DFT results

formula	symmetry	system	method	result	experimental value
AgAlTe2	I-42d	+0.8% biaxial strain in the (001) plane	rev-vdW-DF2	calculated smallest direct gap 0.996 eV	unstrained AgAlTe2 (chalcopyrite, I-42d): band gap 2.27 eV (300 K)
ZrTaS3Te	P3m1	-	SCAN	density of states within about 0.2 eV of the Fermi level 0.768 states/eV per atom	-